Simulation summary

PBEsol on HSE06 geometries gives a defect pair of titanium replacing aluminum and zinc replacing aluminum in wurtzite AlN (charge +1, spin 1/2, about Cs symmetry, nucleus: Al with 4 N at 1.87 to 1.90 Å, 1.9 Å from the atom with the most spin, mean of 2 alike) a quadrupole coupling eQVzz/h of ²⁷Al of 4.11 MHz and a net spin on the atom (in its Voronoi cell) of 0.000 electrons.
r²SCAN on HSE06 geometries gives a defect pair of an oxygen vacancy and hydrogen in an interstitial position in theta-Al₂O₃ (charge 0, spin 1/2, on the O site with 3 Al at a mean 1.79 Å, about Cs symmetry, nucleus: Al with 3 O at 1.76 to 1.80 Å and 1 H at 1.93 Å, with the most spin, mean of 2 alike) (remark: this charge is never the stable one) a quadrupole coupling eQVzz/h of ²⁷Al of 13.7 MHz and a net spin on the atom (in its Voronoi cell) of 0.243 electrons.